DFT results

Q: What does ωB97M-V//ωB97X-D3(BJ) give for gaseous InMe2(iPr) (name: isopropyldimethylindium)?
A: The carbon 2p content of the orbital vacated by vertical electron removal is 67 %, the hydrogen 1s content of the orbital vacated by vertical electron removal is 14 %, the indium 5p content of the orbital vacated by vertical electron removal is 11 % and the r$_{rms}$ of the orbital vacated on vertical ionisation is 2.1 Å.

Task: estimate the ωB97M-V//ωB97X-D3(BJ) result for gaseous ZrCpMe3 (name: (cyclopentadienyl)trimethylzirconium).
Answer: carbon 2p content of the orbital vacated by vertical electron removal 82 %, zirconium 4d content of the orbital vacated by vertical electron removal 10 % and r$_{rms}$ of the orbital vacated on vertical ionisation 2.3 Å